Simulation summary

Q: What does r2SCAN+rVV10 give for BF3 adsorbed on bare Pd(111) (coverage 0.95 per nm², intact)?
A: The adsorbate net charge from Bader analysis is -0.07 e and the change in surface work function due to the adsorbate is -0.09 eV.

Task: estimate the rev-vdW-DF2 result for CoF adsorbed on Co/Si-terminated CoSi2(110) (remark: some starts fell apart, so it may be short-lived).
Answer: q_ads (Bader) -0.14 e, Δφ on adsorption at 1.21 nm² per adsorbate 0.55 eV and highest-frequency harmonic mode of the adsorbate 605 1/cm

Task: estimate the rev-vdW-DF2 result for Rh(acac)3 adsorbed on Rh(211) precovered with 1.1 acac per nm² (1.78 nm² cell, acac: acetylacetonate).
Answer: q_ads (Bader) -0.25 e, ΔΦ (after minus before adsorption) -1.07 eV and highest-frequency harmonic mode of the adsorbate 3110 1/cm

Task: estimate the rev-vdW-DF2 result for CH2OH(ads) on CH2CHCH2-precovered Ru(0001) with a CH2CHCH2 areal density of 2.9 × 10^14 cm⁻² (1.02 nm² cell).
Answer: q_ads (Bader) -0.33 e, ΔΦ (after minus before adsorption) -0.10 eV and highest-frequency harmonic mode of the adsorbate 3402 1/cm